DFT results

BaPd<sub>2</sub>Sn<sub>2</sub> in #12, +2.4% uniaxial strain along [100], other dimensions held | optB88-vdW | density of electronic states g(E) within roughly 0.2 eV on either side of the Fermi level: 0.542 states/eV per atom
Ni5Au in P4/mmm | r²SCAN (remark: without LO-TO splitting) | ω<sub>max</sub>(Γ): 277 cm-1
SiSSe in C2/m, at 1 GPa | PET-OMat-S+D3(BJ) (machine-learned potential) (remark: without LO-TO splitting) | ω<sub>max</sub>(Γ): 567 cm-1
Ca2Y2AgAuTe6 in Amm2 | GGA-PBEsol (remark: without LO-TO splitting) | ω<sub>max</sub>(Γ): 178 cm-1
CoPdSi in #129 | BEEF-vdW | density of electronic states g(E) within roughly 0.4 eV on either side of the Fermi level: 0.865 states/eV per atom
BiF<sub>5</sub>Sr in #15 | r²SCAN | harmonic mean of the directional hole effective masses: 2.221 m_e
GeO<sub>7</sub>Sc<sub>2</sub>Si in #8 | optB86b-vdW (remark: doubtful: it includes the strain energy of another functional's geometry) | mixing energy relative to Sc<sub>2</sub>Si<sub>2</sub>O<sub>7</sub> and Sc<sub>2</sub>Ge<sub>2</sub>O<sub>7</sub> in the C2/m structure: 4.691 meV atom⁻¹
AsSbSiZn in #24 | B1WC | calculated electronic band gap: 1.1 eV